DFT results

Si, two-dimensional structure
functional: DFT (PBEsol)
average nearest-neighbor distance ⟨d$_{NN}$⟩: 2.242 angstrom
thickness between the outermost atoms: 0.000 angstrom
length of lattice vector a: 3.883 angstrom
average of the 3 shortest interatomic distances from the Si site: 2.242 angstrom

Li2TaNbO6 in R-3
functional: PW91
remark: doubtful: it includes the strain energy of another functional's geometry
ΔH$_f$: -2.68 eV/atom